[r²SCAN] tetragonal Ga2Pd2Mg [P4/mbm, No. 127]: formation energy = -0.56 eV per atom
[r²SCAN] orthorhombic AlAu6Ag5 [Cmmm, No. 65]: formation energy = -0.12 eV per atom
[r2SCAN+rVV10] triclinic C12H22Er2O23 [P1, No. 1]: formation energy = -1.20 eV per atom
[r2SCAN+U] Ag4PuF10 [I4/m]: formation energy = -2.14 eV per atom
[r²SCAN] hexagonal InRhTi [P-62m, No. 189]: formation energy = -0.55 eV per atom
[r²SCAN] orthorhombic RhBa [Cmcm, No. 63]: formation energy = -0.22 eV per atom
[r²SCAN] monoclinic GaAu2Ba2 [C2/m, No. 12]: formation energy = -0.69 eV per atom
[r2SCAN+rVV10] trigonal W2TaSe2S4 [P3m1, No. 156]: formation energy = -0.86 eV per atom
[r²SCAN] tetragonal TaZrSi2As2 [P4mm, No. 99]: formation energy = -0.69 eV per atom
[r2SCAN+rVV10] monoclinic Fe6Ba7S14 [C2/c, No. 15]: formation energy = -1.61 eV per atom
[r²SCAN] cubic Mg2Y6ON [Fm-3m, No. 225]: formation energy = -1.08 eV per atom
[r²SCAN] tetragonal AgCuMg2 [P4/mmm, No. 123]: formation energy = -0.13 eV per atom
[r²SCAN] monoclinic In2TlSr8 [C2/m, No. 12]: formation energy = -0.37 eV per atom
[r²SCAN] RbIn(SO4)2 [C2/m]: formation energy = -1.76 eV per atom
[r²SCAN] tetragonal CuPt4 [I4/m, No. 87]: formation energy = -0.09 eV per atom
[r2SCAN+rVV10] rhombohedral Ba3Te2 [R-3m, No. 166]: formation energy = -1.63 eV per atom